| compound | space group | system | method | remark | result | measured |
|---|---|---|---|---|---|---|
| Hf7TiC6N2 | Cm | phosphorus substitutional on nitrogen (site 2 of 2), 1 of 4 replaced | r²SCAN | - | lattice constant a 21.46 Å; lattice constant b 3.277 Å; lattice constant c 5.674 Å; mean distance from the doped site to its 6 nearest neighbours 2.456 Å; change in volume per atom 3.233 % | - |
| RhTe6Cl3 | R-3c | - | HSE06+D3(BJ) | - | computed widest gap near the Fermi level 1.692 eV; computed gap between filled and empty levels 1.692 eV | - |
| YAgS2 | P2/m | (100) surface, 6.5 Å film | DFT-LDA | - | electron affinity 3.51 eV | - |
| ordered Mg0.5Cd0.5O (100) | Pmmn | t_film = 9.4 Å | HSE | - | ionization energy 5.31 eV | - |
| Mg6PtGa2 | P-62m | - | r2SCAN+D3(BJ) | - | formation energy -0.36 eV per atom | - |
| ZrTaAu8 | Cmmm | - | r²SCAN | - | bulk modulus 152 GPa | - |
| B3N2As | P3m1 | neutral boron antisite on the arsenic site (site 2 of 2), 48-site supercell, all Δμ = 0 relative to the elemental phases | AM05 | doubtful: it includes the strain energy of another functional's geometry | formation energy -3.14 eV | - |
| Ir4Rh5Ni | P4/mmm | - | GGA-PBEsol | - | bulk modulus 322 GPa | - |
| TiNbRu3Al | Amm2 | - | PET-MAD-S 1.6 (machine-learned potential) | - | volume 14.7 Å³ per atom | - |
| ZnAs2 (100) | P43212 | t_film = 8.0 Å | r2SCAN+D3(BJ)-ATM | - | surface energy 0.92 J/m² | - |
| Zr4PN2 | Cmcm | carbon substitutional on nitrogen, 1 of 8 replaced | HSE | doubtful: the cell isn't fully relaxed | substitution energy 1.30 eV | - |
| CsHO | Pnma | - | r2SCAN+rVV10 | - | volume 17.8 Å³ per atom | - |
| YSc3In2N6 | Pm | - | r²SCAN | - | lattice constant a 5.617 Å; lattice constant b 3.284 Å; lattice constant c 8.024 Å | - |
| MnAl | Pm-3m | niobium substitutional on aluminum, 1 of 16 replaced | PBEsol+DMFT | - | largest lasting moment of a d shell in the paramagnet 2.612 μB; largest instantaneous moment of a d shell 2.993 μB | - |
| CoPd2Ni4 | R3m | - | SevenNet-l3i5 (machine-learned potential) | - | shear modulus (Hill average) 68.84 GPa; Young's modulus (Hill average) 184.6 GPa; elastic constant C11 303.4 GPa; elastic constant C12 149.9 GPa; elastic constant C13 123.2 GPa; elastic constant C33 338.2 GPa | - |
| Ta2AgF12 | P-1 | sheet, 2-layer stack | HSE12s | - | work function 9.59 eV | - |
| CuGa3As2Se2 | P-4m2 | S substituting for As, 1 in 8 | optB88-vdW | doubtful: it includes the strain energy of another functional's geometry | substitution energy -0.12 eV | - |
| Sc5CSe4 | I4/m | phosphorus substitutional on selenium, 1 of 12 replaced | r²SCAN | - | lattice constant a 8.416 Å; lattice constant c 5.342 Å; mean distance from the doped site to its 6 nearest neighbours 2.631 Å; change in volume per atom -0.568 % | - |
| ramsdellite-type TiO2 (100) | - | t_film = 4.7 Å | MS2 | - | ionization energy 8.21 eV | TiO2 (anatase, I41/amd): ionisation energy = 7.3 eV (valence band maximum relative to vacuum) |
| VCr4Al | F-43m | Fe substituting for Cr, 1 in 16 | GGA-PBEsol | - | substitution energy -0.26 eV | - |
| HfRhPtZn | I-4m2 | neutral Pt vacancy, 32-atom cell, from the pure elements | HSE | doubtful: it includes the strain energy of another functional's geometry | formation energy 3.36 eV | - |
| Ga4N2AsSb | P-4m2 | neutral gallium antisite on the arsenic site, 32-atom host supercell | r2SCAN+SOC | doubtful | density of states within about 0.4 eV of the Fermi level 0.212 states/eV per atom | - |
| ZrSi2 | C2/c | vanadium substitutional on zirconium, 1 of 10 replaced | GGA-PBEsol | - | substitution energy 1.80 eV | - |
| Pt3Ag | P-6m2 | Cu substituting for Ag, 1 in 9 | r²SCAN | - | lattice constant a 2.754 Å; lattice constant c 9.478 Å; mean distance from the doped site to its 12 nearest neighbours 2.774 Å; change in volume per atom -0.792 % | - |
| Sr2Ag3Au3Ga8 | Immm | - | GGA-PBEsol | - | mean distance from Au to its 5 nearest neighbours 2.634 Å | - |
| orthorhombic LaLuO3 | - | yttrium substitutional on lutetium, 1 of 8 replaced | HSE | - | computed widest gap near the Fermi level 6.359 eV; computed gap between filled and empty levels 6.359 eV | undoped LaLuO3 (perovskite, Pnma): optical gap = 5.6 eV |
| NbN | P-62m | - | HSE | - | density of states within about 0.4 eV of the Fermi level 0.103 states/eV per atom | - |
| SrPtGa | P63/mmc | Cd substituting for Ga, 1 in 8 | GGA-PBEsol | - | density of states within about 0.4 eV of the Fermi level 0.540 states/eV per atom | - |
| Sr2Ag4ZnAl3 | P-4m2 | neutral strontium vacancy, 40-atom host supercell | GGA-PBEsol | - | density of states within about 0.4 eV of the Fermi level 0.544 states/eV per atom | - |
| CsCuCdS2 | Cmme | - | GW (G0W0@PBEsol) | - | computed band gap 3.09 eV | - |
| LaVO4 (001) | I41/a | t_film = 5.9 Å | DFT-LDA | - | electron affinity 3.76 eV | - |
| ZrRhSn | P-62c | iridium substitutional on rhodium (9-fold site), 1 of 12 replaced | HSE | - | substitution energy 0.32 eV | - |